First-principles data

Compound & Case & Method & Remark & Result \\
\hline
trifluoroacetylacetone (enol) adsorbed on α-cristobalite SiO2(101) with 2.4 OSiMe3 and 2.4 OH per nm² & coverage 0.61 per nm², intact & r2SCAN+rVV10 & distant slab atoms move, so it may depend on the cell's size; one of several forms of this termination; at best metastable, as a reacted form is lower in r2SCAN+rVV10 & shortest donor-H-to-acceptor distance in O-H···O hydrogen bonds from the surface 1.74 Å; largest change in C–C bond distance upon adsorption -0.016 Å; largest-magnitude change in C-O bond length on adsorption (signed) 0.013 Å \\
Ge(OEt)4 adsorbed on hydroxylated α-Al2O3(0001), with 15.3 bridging OH per nm² & non-dissociative adsorption, θ = 0.73 nm⁻² & r2SCAN+rVV10 & - & shortest donor-H-to-acceptor distance in O-H···O hydrogen bonds from the surface 1.86 Å; largest-magnitude change in C-O bond length on adsorption (signed) 0.019 Å \\
atomic Cl adsorbed on β-Si₃N₄(10-10) with 4.5 NH₂ and 4.5 NH per nm² & adsorbate surface density 0.76 × 10¹⁸ m⁻² & r2SCAN+rVV10 & - & d_min(H···Cl) for N-H···Cl hydrogen bonds donated by the surface 2.13 Å \\
HNEt2 adsorbed on Si(100)-(2×1), with one OH and one H on each dimer, and every OH on the same side of the row & non-dissociative adsorption, θ = 0.85 nm⁻² & r2SCAN+rVV10 & - & d_min(H···N) for O-H···N hydrogen bonds donated by the surface 1.58 Å; largest-magnitude change in C-N bond length on adsorption (signed) 0.011 Å \\